First-principles data

Ru/o-Hf0.5Zr0.5O2/Ru stack in short circuit ((111)-oriented Pca2_1 film, (0001)-oriented metal), 6 cation planes thick, ordered alloy, hcp Ru strained to fit the film, abrupt single-domain model, polarization counted from cubic fluorite, with 1/4 O added for each outermost cation at its top interface; TASK on r2SCAN+rVV10 geometries (remark: not checked against measurements; such voltages were far off in lab checks, mostly with the wrong sign); built-in voltage (top electron barrier minus bottom, at zero displacement field): -0.01 V